With r2SCAN with a full core hole, we obtain for an O atom (of a hydroxyl; neighbours Ga at 1.87 Å (which has 4 O), In at 2.21 Å (6 O); H at 0.991 Å; 0.99 Å from the defect) at interstitial H (charge +1; as a hydroxyl; nearest metals Ga at 2.4 Å, Ga at 2.5 Å, In at 2.5 Å, In at 2.6 Å and Zn at 3.3 Å) in amorphous InGaZnO4 (remark: such values missed their lab check; a learned potential made the glass) a chemical shift of the O K absorption edge onset vs. the same atom with the defect absent of 2.05 eV and an O K-edge absorption centroid shift relative to the same atom without the defect of 0.87 eV.